crystal	system	theory	remark	result
GeCl₄ on unpassivated NiSi(010) in Pnma notation (short axis = b)	molecular adsorption, coverage 0.89 nm⁻²	r²SCAN+rVV10	partly dissociated, with a bond stretched by over 18%; the thin slab distorts; the surface is metastable, as it has a lower form; at best metastable, as a reacted form is lower in r2SCAN+rVV10	shortest bond from adsorbate Ge to surface Si 2.51 Å; shortest bond from adsorbate Cl to surface Ni 2.29 Å; shortest bond from adsorbate Cl to surface Si 2.23 Å; largest change in Ge-Cl bond length on adsorption 0.439 Å
GeCl4 adsorbed on bare C54-TiSi2(001)	coverage 0.64 per nm², reacted: split into Ge (on Si) and 4 × Cl (on Ti), 4 Ge-Cl bonds opened	r²SCAN+rVV10	the thin slab distorts; the surface is metastable, as it has a lower form	shortest bond from adsorbate Ge to surface Si 2.48 Å; shortest bond from adsorbate Cl to surface Ti 2.25 Å